Q: What does r2SCAN on HSE06 geometries give for the Mn(Ga)–V(Ga) center in α-GaN (charge -2, spin 3/2, about Cs symmetry, nucleus: Ga with 4 N at 1.94 to 1.96 Å, 3.18 Å from the atom with the most spin) (remark: may be spin-contaminated; the isotropic part lacks core polarization; in a test radical the isotropic part was over 25% off the all-electron value)?
A: The Fermi contact term for ⁶⁹Ga is 18.3 MHz and the axial hyperfine coupling constant b of ⁶⁹Ga (with A∥ = a + 2b) is 0.64 MHz.